Relaxed structures from a DFT study of interstitial N at the 90° Shockley partial in C (Fd-3m)

They can include metastable forms and reference structures, such as a clean host or a free molecule. Learned potentials proposed many of the starting structures, and made any amorphous part.

The defect in the dipole's cell (C576N, net moment 1 μB), relaxed in r2SCAN:
577
Lattice="12.3639 -12.4029 0.0097 13.8274 12.4029 -0.0127 0 0 10.0687" pbc="T T T"
C 12.94 -10.57 0.018
C 14.346 -10.035 0.018
C 9.924 -8.531 0.013
C 14.282 -8.49 0.012
C 11.37 -7.993 0.011
C 15.704 -7.957 0.009
C 6.909 -6.478 0.005
C 11.342 -6.442 0.008
C 15.691 -6.431 0.008
C 12.801 -5.923 0.009
C 12.819 -4.379 0.008
C 17.15 -4.404 0.008
C 14.286 -3.869 0.007
C 18.597 -3.921 0.02
C 5.399 -3.849 0.002
C 9.894 -3.848 0.004
C 18.64 -2.391 0.029
C 22.85 -2.449 0.008
C 9.957 -2.292 0.008
C 14.354 -2.326 0.005
C 2.364 -1.813 0.016
C 11.474 -1.791 0.007
C 15.825 -1.826 -0.001
C 2.203 -0.246 0.033
C 11.623 -0.246 0.017
C 0.72 0.262 0.018
C 4.982 0.318 0.046
C 13.107 0.261 0.004
C 22.483 1.739 0.014
C 13.235 1.808 0.007
C 17.567 1.78 0.02
C 4.836 1.894 0.007
C 8.993 1.929 0.018
C 14.711 2.319 0.005
C 19.016 2.321 0.039
C 23.872 2.318 0.02
C 10.423 2.376 0.007
C 10.479 3.901 0.006
C 14.792 3.866 0.004
C 19.192 3.859 0.029
C 20.735 4.317 -0.001
C 11.924 4.394 0.004
C 16.27 4.381 0.006
C 7.637 5.948 -0.001
C 11.951 5.924 0.004
C 16.301 5.934 0.003
C 9.08 6.433 0.013
C 13.395 6.441 0.002
C 17.773 6.458 0.004
C 9.081 7.938 0.028
C 13.384 7.98 0
C 17.761 8.016 -0.001
C 10.513 8.446 0.004
C 14.821 8.508 -0.001
C 14.762 10.052 -0.001
C 11.877 10.527 -0.005
C 20.094 -1.955 0.124
C 8.772 0.446 0.174
C 20.45 -0.492 0.419
C 7.272 0.457 0.843
C 21.926 -0.469 1.101
C 6.944 1.945 1.139
C 7.659 -3.819 1.232
C 7.673 -2.236 1.202
C 9.261 -1.743 1.249
C 18.095 -0.311 1.226
C 15.28 0.246 1.245
C 21.549 2.217 1.237
C 8.323 2.475 1.249
C 21.488 3.804 1.25
C 5.482 4.462 1.232
C 10.785 -10.592 1.278
C 12.197 -10.053 1.28
C 12.115 -8.505 1.271
C 16.427 -8.466 1.262
C 9.148 -8.034 1.264
C 13.549 -7.979 1.27
C 9.126 -6.458 1.262
C 13.527 -6.437 1.268
C 17.842 -6.435 1.256
C 19.284 -5.954 1.267
C 6.171 -5.944 1.267
C 10.602 -5.93 1.266
C 14.973 -5.921 1.266
C 19.293 -4.454 1.279
C 6.167 -4.351 1.257
C 10.616 -4.369 1.266
C 14.994 -4.386 1.265
C 20.727 -3.976 1.319
C 12.102 -3.861 1.267
C 16.446 -3.887 1.264
C 3.131 -2.318 1.275
C 12.169 -2.314 1.268
C 16.506 -2.349 1.261
C 22.134 -1.964 1.267
C 17.958 -1.872 1.267
C 4.591 -1.761 1.283
C 13.659 -1.806 1.264
C 13.789 -0.262 1.258
C 4.44 -0.198 1.343
C 9.512 -0.192 1.312
C 24.765 0.237 1.256
C 2.898 0.294 1.305
C 10.968 0.281 1.284
C 19.851 1.701 1.272
C 11.092 1.831 1.27
C 15.404 1.794 1.269
C 2.72 1.857 1.27
C 12.55 2.329 1.267
C 16.895 2.292 1.277
C 4.105 2.406 1.26
C 12.623 3.872 1.264
C 16.991 3.854 1.269
C 8.343 3.96 1.259
C 9.78 4.424 1.264
C 14.085 4.384 1.263
C 18.492 4.373 1.282
C 9.798 5.934 1.27
C 14.115 5.928 1.262
C 18.514 5.94 1.27
C 11.235 6.435 1.265
C 15.575 6.449 1.261
C 11.229 7.957 1.266
C 15.562 7.999 1.259
C 12.652 8.488 1.261
C 17.017 8.533 1.259
C 12.602 10.026 1.256
C 14.011 10.565 1.257
C 13.87 12.135 1.26
C 20.731 -2.486 1.358
C 19.553 0.163 1.431
C 7.369 -0.16 2.316
C 22.501 0.189 2.444
C 6.206 2.472 2.436
C 12.94 -10.568 2.534
C 14.347 -10.033 2.536
C 9.906 -8.534 2.524
C 14.282 -8.491 2.529
C 11.362 -7.997 2.526
C 15.704 -7.964 2.525
C 6.913 -6.471 2.523
C 11.338 -6.444 2.525
C 15.689 -6.437 2.524
C 8.388 -5.931 2.518
C 12.799 -5.925 2.525
C 17.125 -5.933 2.519
C 12.819 -4.38 2.525
C 17.139 -4.421 2.524
C 8.393 -4.345 2.509
C 18.578 -3.955 2.529
C 14.286 -3.87 2.523
C 5.431 -3.82 2.522
C 9.889 -3.84 2.525
C 18.599 -2.468 2.538
C 22.835 -2.414 2.532
C 9.941 -2.281 2.53
C 14.353 -2.328 2.521
C 5.392 -2.22 2.514
C 2.355 -1.814 2.529
C 11.468 -1.788 2.532
C 15.819 -1.828 2.517
C 7.019 -1.701 2.45
C 15.941 -0.28 2.503
C 24.05 -0.298 2.485
C 2.197 -0.244 2.539
C 11.617 -0.245 2.547
C 17.401 0.195 2.472
C 0.723 0.264 2.524
C 13.111 0.261 2.532
C 17.627 1.746 2.532
C 13.237 1.807 2.528
C 22.333 1.752 2.491
C 4.811 1.944 2.526
C 8.96 1.878 2.517
C 14.716 2.316 2.525
C 23.804 2.315 2.507
C 10.407 2.353 2.525
C 19.245 3.819 2.542
C 10.47 3.89 2.523
C 14.797 3.865 2.522
C 6.202 3.969 2.473
C 20.747 4.339 2.518
C 11.919 4.388 2.522
C 16.281 4.377 2.523
C 7.63 4.456 2.51
C 11.947 5.921 2.522
C 16.308 5.935 2.52
C 7.637 5.956 2.522
C 9.081 6.435 2.534
C 13.392 6.44 2.519
C 17.785 6.462 2.521
C 13.381 7.98 2.518
C 17.773 8.033 2.516
C 10.504 8.462 2.529
C 14.818 8.507 2.516
C 14.757 10.052 2.514
C 11.858 10.541 2.51
C 19.983 -1.941 2.647
C 8.819 0.316 2.553
C 19.227 2.238 2.555
C 9.081 7.939 2.55
C 5.033 0.447 2.698
C 19.654 -0.449 2.937
C 6.521 0.454 3.376
C 18.147 -0.437 3.611
C 21.953 -0.32 3.743
C 6.848 1.934 3.671
C 10.745 -10.593 3.781
C 12.178 -10.054 3.786
C 12.108 -8.507 3.786
C 16.426 -8.46 3.788
C 9.156 -8.015 3.784
C 13.546 -7.981 3.786
C 9.133 -6.449 3.779
C 13.525 -6.44 3.785
C 17.844 -6.433 3.776
C 6.173 -5.944 3.783
C 10.604 -5.925 3.782
C 14.97 -5.924 3.783
C 19.285 -5.944 3.789
C 6.168 -4.354 3.777
C 10.619 -4.368 3.782
C 14.99 -4.392 3.783
C 19.293 -4.44 3.799
C 20.727 -3.954 3.822
C 12.104 -3.861 3.783
C 16.438 -3.897 3.782
C 7.656 -3.819 3.768
C 16.492 -2.371 3.781
C 3.121 -2.326 3.78
C 12.174 -2.316 3.784
C 7.665 -2.233 3.751
C 17.928 -1.921 3.77
C 22.097 -1.895 3.782
C 4.56 -1.762 3.778
C 13.664 -1.806 3.781
C 9.222 -1.744 3.809
C 13.797 -0.261 3.783
C 4.291 -0.191 3.84
C 15.284 0.245 3.77
C 24.742 0.243 3.754
C 2.849 0.288 3.806
C 10.918 0.287 3.818
C 11.081 1.831 3.788
C 15.421 1.791 3.778
C 2.717 1.861 3.786
C 12.546 2.327 3.781
C 16.942 2.292 3.776
C 21.579 2.288 3.787
C 4.105 2.422 3.786
C 8.287 2.394 3.759
C 17.008 3.849 3.777
C 21.518 3.842 3.777
C 8.325 3.924 3.768
C 12.622 3.871 3.779
C 9.77 4.407 3.78
C 14.085 4.383 3.777
C 18.511 4.352 3.787
C 5.485 4.459 3.752
C 9.791 5.926 3.786
C 14.115 5.928 3.776
C 18.521 5.932 3.778
C 11.232 6.431 3.78
C 15.574 6.448 3.775
C 11.225 7.956 3.779
C 15.56 7.998 3.773
C 12.65 8.49 3.774
C 17.013 8.53 3.771
C 12.597 10.034 3.77
C 14.01 10.568 3.77
C 13.867 12.137 3.761
C 20.72 -2.445 3.857
C 9.366 -0.197 3.858
C 20.12 1.725 3.855
C 20.499 0.182 3.991
C 6.429 -0.178 4.83
C 12.937 -10.568 5.046
C 14.345 -10.034 5.048
C 9.911 -8.528 5.044
C 14.282 -8.49 5.045
C 11.364 -7.994 5.045
C 15.704 -7.957 5.043
C 6.914 -6.468 5.045
C 11.339 -6.442 5.043
C 15.69 -6.43 5.042
C 8.391 -5.933 5.037
C 12.799 -5.924 5.043
C 17.131 -5.923 5.037
C 8.398 -4.354 5.027
C 12.819 -4.379 5.043
C 17.149 -4.402 5.043
C 14.287 -3.869 5.042
C 5.4 -3.849 5.036
C 9.895 -3.846 5.039
C 22.831 -2.424 5.035
C 5.344 -2.292 5.027
C 9.958 -2.291 5.042
C 14.355 -2.326 5.04
C 2.364 -1.811 5.048
C 11.475 -1.791 5.041
C 15.828 -1.828 5.034
C 6.797 -1.726 4.962
C 15.992 -0.286 5.005
C 24.098 -0.291 5.013
C 17.548 0.202 4.968
C 22.649 0.187 4.982
C 0.718 0.264 5.048
C 13.109 0.26 5.037
C 17.669 1.748 5.01
C 13.235 1.807 5.036
C 22.369 1.757 5.043
C 4.836 1.894 5.041
C 14.715 2.317 5.029
C 23.816 2.326 5.036
C 10.422 2.376 5.041
C 6.208 2.452 4.968
C 19.25 3.824 5.047
C 10.478 3.901 5.039
C 14.796 3.865 5.031
C 6.197 3.959 5.002
C 20.749 4.344 5.038
C 7.629 4.447 5.024
C 11.923 4.395 5.037
C 16.278 4.378 5.029
C 11.95 5.925 5.037
C 16.305 5.932 5.03
C 7.637 5.95 5.034
C 9.078 6.437 5.046
C 13.394 6.442 5.034
C 17.777 6.457 5.03
C 13.382 7.982 5.032
C 17.762 8.017 5.028
C 10.504 8.46 5.033
C 14.82 8.509 5.031
C 14.761 10.054 5.031
C 11.861 10.54 5.025
C 18.596 -3.917 5.056
C 18.635 -2.385 5.066
C 2.202 -0.245 5.065
C 11.624 -0.246 5.051
C 4.983 0.318 5.08
C 8.992 1.929 5.052
C 19.237 2.238 5.077
C 9.077 7.947 5.06
C 20.079 -1.924 5.158
C 8.772 0.446 5.209
C 20.41 -0.437 5.458
C 7.272 0.457 5.877
C 21.918 -0.451 6.13
C 7.673 -2.236 6.237
C 6.944 1.945 6.174
C 10.786 -10.591 6.292
C 12.197 -10.052 6.297
C 12.116 -8.505 6.301
C 16.427 -8.466 6.296
C 9.15 -8.031 6.304
C 13.549 -7.979 6.302
C 9.127 -6.456 6.299
C 13.528 -6.437 6.301
C 17.842 -6.434 6.29
C 19.284 -5.952 6.301
C 6.171 -5.941 6.301
C 10.602 -5.929 6.302
C 14.973 -5.92 6.301
C 19.293 -4.451 6.313
C 10.617 -4.368 6.301
C 14.994 -4.386 6.3
C 6.167 -4.35 6.293
C 20.725 -3.968 6.349
C 12.103 -3.86 6.302
C 16.446 -3.886 6.301
C 7.66 -3.818 6.267
C 3.131 -2.318 6.307
C 12.17 -2.314 6.303
C 16.507 -2.348 6.299
C 22.127 -1.951 6.298
C 17.959 -1.87 6.31
C 4.591 -1.761 6.316
C 13.661 -1.806 6.298
C 9.261 -1.743 6.284
C 13.793 -0.262 6.29
C 18.102 -0.307 6.279
C 9.512 -0.192 6.346
C 15.288 0.247 6.274
C 24.763 0.239 6.277
C 2.898 0.294 6.337
C 10.968 0.281 6.317
C 11.092 1.831 6.303
C 15.409 1.794 6.274
C 2.72 1.857 6.301
C 21.556 2.222 6.326
C 12.551 2.329 6.297
C 16.902 2.295 6.265
C 4.105 2.406 6.293
C 8.323 2.475 6.283
C 21.491 3.809 6.299
C 12.623 3.872 6.295
C 16.993 3.857 6.28
C 8.342 3.961 6.293
C 9.779 4.425 6.297
C 14.086 4.384 6.291
C 18.492 4.382 6.287
C 5.482 4.463 6.266
C 9.797 5.935 6.302
C 14.115 5.928 6.292
C 18.513 5.944 6.284
C 11.235 6.436 6.295
C 15.575 6.45 6.29
C 11.228 7.958 6.293
C 15.562 8 6.29
C 12.652 8.489 6.289
C 17.017 8.533 6.289
C 12.6 10.028 6.284
C 14.01 10.565 6.286
C 13.868 12.135 6.285
C 20.726 -2.473 6.388
C 4.44 -0.198 6.377
C 19.852 1.714 6.416
C 19.556 0.171 6.532
C 7.369 -0.16 7.351
C 8.392 -4.346 7.545
C 5.391 -2.22 7.548
C 7.019 -1.7 7.485
C 15.944 -0.274 7.54
C 24.07 -0.309 7.51
C 17.404 0.213 7.511
C 22.554 0.166 7.477
C 22.454 1.743 7.517
C 17.55 1.789 7.525
C 14.715 2.318 7.546
C 23.863 2.311 7.521
C 6.205 2.472 7.47
C 14.794 3.867 7.548
C 19.187 3.873 7.549
C 6.202 3.969 7.507
C 16.273 4.382 7.546
C 7.63 4.456 7.544
C 16.304 5.938 7.547
C 17.78 6.465 7.548
C 13.382 7.979 7.549
C 17.772 8.033 7.546
C 14.819 8.506 7.548
C 14.759 10.05 7.546
C 11.869 10.532 7.539
C 12.943 -10.569 7.562
C 14.348 -10.033 7.566
C 9.922 -8.534 7.555
C 14.282 -8.491 7.562
C 11.369 -7.995 7.56
C 15.704 -7.964 7.559
C 6.909 -6.477 7.562
C 11.342 -6.443 7.559
C 15.689 -6.437 7.558
C 8.387 -5.934 7.554
C 12.801 -5.924 7.56
C 17.125 -5.933 7.554
C 12.82 -4.379 7.559
C 17.14 -4.421 7.56
C 18.578 -3.956 7.566
C 14.286 -3.869 7.558
C 5.43 -3.819 7.556
C 9.889 -3.841 7.56
C 18.601 -2.469 7.578
C 22.848 -2.432 7.557
C 9.941 -2.281 7.564
C 14.354 -2.327 7.556
C 2.356 -1.815 7.561
C 11.468 -1.787 7.566
C 15.82 -1.825 7.554
C 2.197 -0.245 7.571
C 11.617 -0.244 7.58
C 0.724 0.263 7.554
C 8.819 0.316 7.587
C 13.111 0.262 7.564
C 13.238 1.808 7.555
C 4.811 1.944 7.56
C 8.961 1.878 7.551
C 19.019 2.348 7.566
C 10.408 2.353 7.558
C 10.47 3.89 7.556
C 20.736 4.322 7.555
C 11.92 4.388 7.554
C 11.948 5.921 7.553
C 7.638 5.955 7.555
C 9.081 6.434 7.565
C 13.393 6.439 7.551
C 9.083 7.937 7.579
C 10.51 8.453 7.554
C 19.99 -1.956 7.684
C 5.032 0.447 7.732
C 19.694 -0.475 7.989
C 6.521 0.454 8.41
C 18.162 -0.416 8.662
C 6.848 1.934 8.705
C 10.784 -10.599 8.815
C 12.196 -10.057 8.821
C 12.115 -8.507 8.82
C 16.425 -8.461 8.823
C 9.162 -8.023 8.818
C 13.549 -7.981 8.821
C 9.134 -6.454 8.814
C 13.527 -6.439 8.819
C 17.844 -6.435 8.81
C 6.168 -5.945 8.817
C 10.606 -5.927 8.817
C 14.971 -5.924 8.818
C 19.285 -5.947 8.823
C 6.166 -4.354 8.812
C 10.619 -4.369 8.816
C 14.991 -4.391 8.818
C 19.295 -4.445 8.833
C 12.104 -3.861 8.817
C 16.439 -3.895 8.817
C 7.655 -3.82 8.803
C 16.494 -2.367 8.817
C 3.121 -2.328 8.815
C 12.173 -2.315 8.819
C 7.665 -2.233 8.785
C 17.931 -1.913 8.807
C 22.141 -1.948 8.816
C 4.559 -1.762 8.812
C 13.662 -1.805 8.815
C 9.222 -1.744 8.843
C 22.051 -0.422 8.781
C 13.794 -0.26 8.817
C 15.277 0.249 8.804
C 24.762 0.234 8.789
C 2.847 0.287 8.84
C 11.083 1.831 8.822
C 15.399 1.8 8.811
C 2.715 1.86 8.82
N 19.434 1.877 8.834
C 21.802 2.239 8.809
C 12.549 2.328 8.815
C 16.879 2.311 8.809
C 4.104 2.421 8.821
C 8.288 2.394 8.793
C 21.525 3.804 8.81
C 8.326 3.924 8.802
C 12.623 3.872 8.813
C 16.978 3.866 8.812
C 9.771 4.406 8.813
C 14.085 4.383 8.811
C 18.475 4.391 8.819
C 5.485 4.458 8.787
C 9.792 5.924 8.819
C 14.115 5.927 8.81
C 18.507 5.946 8.813
C 11.234 6.428 8.813
C 15.573 6.448 8.809
C 11.23 7.949 8.812
C 15.56 7.996 8.807
C 12.654 8.485 8.808
C 17.012 8.528 8.806
C 12.606 10.026 8.804
C 14.016 10.564 8.804
C 13.876 12.133 8.795
C 20.733 -3.967 8.855
C 20.738 -2.47 8.889
C 4.29 -0.191 8.874
C 9.366 -0.196 8.892
C 10.918 0.287 8.852
C 20.659 1.42 8.86
C 20.675 0.023 9.028
C 6.429 -0.178 9.864
C 6.796 -1.726 9.996
C 15.982 -0.282 10.04
C 17.522 0.214 10.009
C 22.699 0.152 10.028
C 6.207 2.452 10.002
C 6.197 3.958 10.036
C 8.388 -5.939 10.069
C 17.131 -5.924 10.071
C 8.396 -4.356 10.06
C 5.343 -2.293 10.062
C 24.126 -0.307 10.059
C 7.629 4.445 10.059
